Simulation summary

MgPbHgSnTe4 (P2/m)
functional: revTPSS
electronic density of states near the Fermi level (within about 0.2 eV): 0.210 states/eV per atom

Al5IrNi2Ru2 (P4mm, no. 99), uniaxially strained by +1.5% along [100]
functional: hybrid DFT (HSE06)
electronic density of states near the Fermi level (within about 0.2 eV): 0.265 states/eV per atom

Ni3InSn2 (P6/mmm), -3% biaxial strain in the (0001) plane
functional: SG4
electronic density of states near the Fermi level (within about 0.2 eV): 0.384 states/eV per atom
strain energy Es: 28.61 meV per atom
half-trace of the in-plane stress tensor (compression negative): -9.576 GPa

InTa3 (P4/mmm, no. 123), uniaxially strained by +0.8% along [001]
functional: DFT (PBEsol)
electronic density of states near the Fermi level (within about 0.2 eV): 0.547 states/eV per atom
avg. Fermi velocity vF: 3.735 10⁵ m/s
intraband plasma frequency ωp (isotropic average): 3.813 eV
free-carrier plasma energy in the ab plane: 4.214 eV
free-carrier plasma energy in the c direction: 2.849 eV
mean ρ0 × λ over crystal directions: 16.54 10⁻¹⁶ Ω m²

Cu5Ge (R32), +2.4% biaxial strain in the (0001) plane, other dimensions held
functional: DFT (PBEsol)
electronic density of states near the Fermi level (within about 0.2 eV): 0.300 states/eV per atom
strain energy Es: 14.21 meV per atom
half-trace of the in-plane stress tensor (compression negative): 7.418 GPa

IrRu3 (P63/mmc, no. 194)
functional: MS0
electronic density of states near the Fermi level (within about 0.2 eV): 0.811 states/eV per atom

Ag3BCa (P-6m2, no. 187)
functional: DFT (r2SCAN)
electronic density of states near the Fermi level (within about 0.2 eV): 0.373 states/eV per atom
intraband plasma frequency ωp (isotropic average): 5.389 eV
free-carrier plasma energy in the ab plane: 4.140 eV
free-carrier plasma energy in the c direction: 7.269 eV
mean ρ0 × λ over crystal directions: 13.89 10⁻¹⁶ Ω m²
ρλ figure of merit for basal-plane transport: 21.52 10⁻¹⁶ Ω m²

ScPtPdIn (F-43m), -3.6% biaxial strain in the (111) plane
functional: r²SCAN+SOC
electronic density of states near the Fermi level (within about 0.2 eV): 0.439 states/eV per atom
avg. Fermi velocity vF: 6.873 10⁵ m/s
strain energy Es: 39.07 meV per atom
half-trace of the in-plane stress tensor (compression negative): -10.18 GPa

GeSe2 (R-3m, no. 166)
functional: rev-vdW-DF2
electronic density of states near the Fermi level (within about 0.2 eV): 0.575 states/eV per atom
avg. Fermi velocity vF: 3.764 10⁵ m/s

Ag3CaGa (I4mm, no. 107), keeping the BaAg3Ga lattice
functional: PBEsol+U
electronic density of states near the Fermi level (within about 0.2 eV): 0.451 states/eV per atom

HfTa2W3 (Cmm2, no. 35), keeping the TiTa2W3 lattice
functional: HISS+SOC
electronic density of states near the Fermi level (within about 0.2 eV): 0.650 states/eV per atom

MgP2Zr (R-3m, no. 166)
functional: hybrid DFT (HSE06)
electronic density of states near the Fermi level (within about 0.2 eV): 0.111 states/eV per atom

Cu2NiSr (R3m, no. 160)
functional: DFT (PBEsol)
electronic density of states near the Fermi level (within about 0.2 eV): 0.464 states/eV per atom
avg. Fermi velocity vF: 5.320 10⁵ m/s
Voigt–Reuss–Hill shear modulus: 31.03 GPa
isotropic Young's modulus in the Voigt–Reuss–Hill (VRH) scheme: 80.96 GPa
c11: 169.6 GPa
c12: 61.01 GPa

Zr4NiCu (P4/mmm)
functional: OFR2
electronic density of states near the Fermi level (within about 0.2 eV): 0.650 states/eV per atom

RuRh4Ga5 (P4/mmm)
functional: optB88-vdW
electronic density of states near the Fermi level (within about 0.2 eV): 0.281 states/eV per atom

Al4BaSr (F-43m, no. 216)
functional: hybrid DFT (HSE06)
electronic density of states near the Fermi level (within about 0.2 eV): 0.447 states/eV per atom

Ba2AlAu (Amm2)
functional: DFT (PBEsol)
electronic density of states near the Fermi level (within about 0.2 eV): 0.764 states/eV per atom
avg. Fermi velocity vF: 3.023 10⁵ m/s
Voigt–Reuss–Hill shear modulus: 7.15 GPa
isotropic Young's modulus in the Voigt–Reuss–Hill (VRH) scheme: 19.84 GPa
intraband plasma frequency ωp (isotropic average): 2.465 eV
mean ρ0 × λ over crystal directions: 26.98 10⁻¹⁶ Ω m²

MoTa2W3 (Cmm2, no. 35)
functional: hybrid DFT (HSE06)
electronic density of states near the Fermi level (within about 0.2 eV): 0.458 states/eV per atom

AsTaY (I4/mmm, no. 139), +2.25% biaxial (001) strain at constant perpendicular cell length
functional: DFT (LDA)
electronic density of states near the Fermi level (within about 0.2 eV): 0.670 states/eV per atom

Fr2CuCl5 (P4/mmm)
functional: DFT (r2SCAN)
electronic density of states near the Fermi level (within about 0.2 eV): 0.366 states/eV per atom
spin polarization ratio near the Fermi energy: 62.97 %
largest single-site spin moment (m_max): 0.562 Bohr magnetons

TaCoGe (P4/nmm), +0.75% uniaxial strain along [001]
functional: DFT (LDA)
electronic density of states near the Fermi level (within about 0.2 eV): 0.449 states/eV per atom

trigonal BaSi2 (P-3m1), +5.4% shear strain between [0001] and [1-100]
functional: hybrid DFT (HSE06)
electronic density of states near the Fermi level (within about 0.2 eV): 0.205 states/eV per atom
avg. Fermi velocity vF: 6.231 10⁵ m/s
strain energy Es: 11.78 meV per atom
shear stress τ: 2.696 GPa

Mn3Nb2Ta (P4/mmm, no. 123)
functional: DFT (PBEsol)
electronic density of states near the Fermi level (within about 0.2 eV): 0.339 states/eV per atom
Voigt–Reuss–Hill shear modulus: 103.3 GPa
isotropic Young's modulus in the Voigt–Reuss–Hill (VRH) scheme: 271.9 GPa
c11: 475.9 GPa
c12: 133.2 GPa
c13: 131.3 GPa

CaLaNi2Si4 (Amm2, no. 38), +1% equibiaxial strain in (100)
functional: TM
electronic density of states near the Fermi level (within about 0.2 eV): 0.426 states/eV per atom

Al4P3Sb (R3m, no. 160), uniaxially strained by +1.2% along [0001]
functional: SOGGA
electronic density of states near the Fermi level (within about 0.2 eV): 0.082 states/eV per atom
strain energy Es: 1.236 meV per atom
uniaxial normal stress (compression negative): 1.490 GPa

ErFe2Si2 (I4/mmm, no. 139), +1% equibiaxial strain in (001)
functional: hybrid DFT (HSE06)
remark: doubtful
electronic density of states near the Fermi level (within about 0.2 eV): 0.234 states/eV per atom

F6PdSc (P-1, no. 2)
functional: optB88-vdW
electronic density of states near the Fermi level (within about 0.2 eV): 0.579 states/eV per atom

Cu5Ti (F-43m, no. 216)
functional: SCAN+rVV10
electronic density of states near the Fermi level (within about 0.2 eV): 0.654 states/eV per atom

Al5CoSc (P4/mmm, no. 123)
functional: HSE12s+SOC
electronic density of states near the Fermi level (within about 0.2 eV): 0.249 states/eV per atom

As4Ca2Ga2Sr (C2/m, no. 12)
functional: DFT (PBEsol)
electronic density of states near the Fermi level (within about 0.2 eV): 0.073 states/eV per atom

Cu2Pt3 (R-3m, no. 166), at 12 gigapascals
functional: DFT (PBEsol)
electronic density of states near the Fermi level (within about 0.2 eV): 0.789 states/eV per atom

B4CaY (P6/mmm, no. 191), keeping the CaScB4 lattice
functional: HSEsol+SOC
electronic density of states near the Fermi level (within about 0.2 eV): 0.176 states/eV per atom